{"compound": "O interstitial in low-density amorphous InGaZnO4 (5.24 g/cm³)", "system": "at a site where it rests at charge 0 as a peroxide ion, with O bonded to Ga at 1.93 Å, In at 2.14 Å, and O bonded to In at 2.24 Å, Zn at 2.31 Å, In at 2.31 Å", "method": "HSE", "remark": "a learned potential made the glass; not checked against measurements, and a related check on crystals missed; the RPA puts such levels lower in energy; one site in one model", "trap depth E_c − E_t (2−/0) [eV]": 0.76}